Computed values

Calculations on the reaction Al(CH3)2* + H* → AlCH3* + CH4(g) (elimination from an adsorbed fragment; the group's CH3 leaves with the other site's H) at two bonded surface atoms (Ga-H and N-Al(CH3)2) on otherwise clean (10-10)-oriented GaN surface (A = 1.32 nm² per surface cell) with r²SCAN+rVV10 (remark: the surface rearranged as it relaxed) yield a qB(reacting Ga, TS) of 0.83 e, a qB(reacting H, TS) of 0.05 e, a qB(reacting Al, TS) of 2.45 e and a qB(reacting C, TS) of -0.51 e.

Calculations on the etch step Cl2(g) → Cl (on 1 O) + Cl (on 2 Ga), with the surface's O-Ga formed (Cl2 breaking its Cl-Cl bond) on pristine β-Ga2O3(010) (simulation cell of 1.37 nm²) with r²SCAN+rVV10 (remark: the surface is metastable, as it has a lower form; charges from the smooth valence density) yield an AIM atomic charge of the reacting Ga at the TS geometry of 1.85 e and an AIM atomic charge of the reacting O at the TS geometry of -1.04 e.